tetragonal CaPbAl4Te8 (space group No. 89) / DFT (PBE) / mass density 5.010 g/cm3 / mean nearest-neighbour distance 2.765 Å / unit-cell edge length a 8.215 Å / c-axis lattice parameter 6.757 Å / mean distance between the calcium site and the 8 closest atoms 3.440 Å
monoclinic ordered Zr0.25Ti0.75Si0.5Ge0.5 (space group No. 6), -1% biaxial strain in the (001) plane / r2SCAN meta-GGA / longest Ge–neighbour distance in the first coordination sphere 2.859 Å / out-of-plane strain normal to (001) 0.929 %
GeSnS2 (space group P4mm) / rev-vdW-DF2 / lowest ω_opt(Γ) (< 0 if imaginary) -66.47 cm⁻¹
tetragonal GaTaO4 (space group No. 141) / r2SCAN meta-GGA / shear modulus (VRH average) 85.28 GPa / Young's modulus (Voigt–Reuss–Hill average) 230.4 GPa / stiffness matrix element C11 461.5 GPa / stiffness matrix element C12 124.7 GPa / stiffness matrix element C13 164.4 GPa
tetragonal PbTi2SnSe6 (space group No. 123) / SevenNet-l3i5 (machine-learned potential) / volume 25.0 Å3/atom
AsSbSTe2, nanosheet / DFT (PBEsol) / in-plane ⟨Y2D⟩ 66.98 N/m
AgLi7O4 (space group P2/m) / DFT (PBEsol) / mass density 2.463 g/cm3 / mean nearest-neighbour distance 1.815 Å / unit-cell edge length a 4.600 Å / unit-cell edge length b 5.704 Å / c-axis lattice parameter 5.665 Å / cell angle beta (conventional cell) 90.43 °
Ca2TiRuO6 (space group P4/mmm), on the lattice of Sr2TiRuO6 / DFT (PBE) / DOS near EF (about ±0.2 eV) 0.382 states/eV per atom
monoclinic Ta2Nb2Mo2C3 (space group No. 12) / DFT-LDA / DOS near EF (about ±0.2 eV) 0.372 states/eV per atom
TiSi2O6 (space group C222), +4.5% shear strain between [001] and [100] / rigid-ion Morse (force field) / strain energy per atom 1.718 meV/atom / τ 0.943 GPa
hexagonal WS2 (space group No. 194), +2.4% biaxial strain in the (0001) plane / PBE+D3(BJ) / theoretical energy band gap 0.78 eV [measured: unstrained WS2 (2H, P63/mmc): band gap 1.4 eV (bulk, indirect)]
tetragonal ZrSiSe4 (space group No. 115), at 4 GPa / DFT (PBEsol) / volume 21.2 Å3/atom
tetragonal MgSnZn2O4 (space group No. 111), +1.6% uniaxial strain along [001], other dimensions held / DFT (PBE) / theoretical energy band gap 0.78 eV
tetragonal ordered Ti0.5Zr0.5C (space group No. 123) / DFT (PBE) / DOS near EF (about ±0.2 eV) 0.156 states/eV per atom / mean Fermi velocity ⟨vF⟩ 4.834 10⁵ m/s / shear modulus (VRH average) 165.2 GPa / Young's modulus (Voigt–Reuss–Hill average) 399.5 GPa / stiffness matrix element C11 442.8 GPa / stiffness matrix element C12 133.4 GPa
rhombohedral TaMoC2 (space group No. 166), at 9 GPa / PET-MAD-S 1.6 (machine-learned potential) / volume 10.4 Å3/atom
orthorhombic HgO / DFT-LDA (remark: doubtful: it includes the strain energy of another functional's geometry) / formation enthalpy -0.52 eV per atom [measured: formation enthalpy -21.7 kcal/mol, or -0.471 eV/atom (montroydite, red form)]
tetragonal LaVO4, +2% biaxial strain in the (100) plane / DFT (PBEsol) / theoretical minimum direct band gap 2.984 eV
monoclinic K3GaSe3 (space group No. 14), -1.5% biaxial strain in the (010) plane / DFT (PBE) / longest K–neighbour distance in the first coordination sphere 4.273 Å / out-of-plane strain normal to (010) 1.799 %
K2Hf2O5 (space group Pnna) / DFT (PBEsol) / volume 14.8 Å3/atom
tetragonal TeMoO6 (space group No. 123), at 2.5 GPa / MS2 / volume 13.3 Å3/atom
LiNbO3-type LiTaO3, +2.4% biaxial strain in the (11-20) plane / DFT (PBEsol) / mh* (harmonic average over directions) 1.737 m₀ / strain energy per atom 10.05 meV/atom / mean in-plane stress σ∥ (positive = tensile) 6.443 GPa
orthorhombic Ni3AgCu2In2 (space group No. 25) / DFT (PBE) / formation enthalpy 0.00 eV per atom
cubic La2RuInO6 (space group No. 225) / SevenNet-l3i5 (machine-learned potential) / lowest ω_opt(Γ) (< 0 if imaginary) -262.5 cm⁻¹
TiAlRu2 (space group P4/mmm) / DFT (PBEsol) / bulk resistivity × MFP, basal plane 10.31 10⁻¹⁶ Ω m² / product of resistivity and electron mean free path along the c direction 8.810 10⁻¹⁶ Ω m²
orthorhombic GeSc2Se2Te2 (space group No. 44) / WC / volume 25.8 Å3/atom
tetragonal ordered Cs0.5Rb0.5PbI3 (space group No. 123) / DFT (PBE) / electron effective mass m* 0.17 m₀
RuNiSi4 (space group P4/mmm) / DFT (PBEsol) / bulk resistivity × MFP, basal plane 11.19 10⁻¹⁶ Ω m² / product of resistivity and electron mean free path along the c direction 19.22 10⁻¹⁶ Ω m² / Hill-averaged Poisson ratio 0.374 / polycrystalline longitudinal sound velocity 6.534 km/s / aggregate shear-wave velocity VS 2.927 km/s / θD^el 409.1 K
monoclinic Rb4Pd3Ni3S8 (space group No. 5) / SevenNet-0 (machine-learned potential) / volume 24.8 Å3/atom
Sn2Cd6Se5Te3 (space group Pm) / rVV10 / DOS near EF (about ±0.4 eV) 0.139 states/eV per atom
tetragonal ordered KI0.5Br0.5 (space group No. 123) / PBE+D3 / shear modulus (VRH average) 6.45 GPa / Young's modulus (Voigt–Reuss–Hill average) 16.83 GPa / stiffness matrix element C11 36.84 GPa / stiffness matrix element C12 3.00 GPa / stiffness matrix element C13 3.22 GPa
AlCu (space group R-3m) / r2SCAN meta-GGA / DOS near EF (about ±0.4 eV) 0.308 states/eV per atom
tetragonal Zn3SeTe2 (space group No. 119), +1.2% uniaxial strain along [001] / DFT (PBEsol) / lowest ω_opt(Γ) (< 0 if imaginary) 50.73 cm⁻¹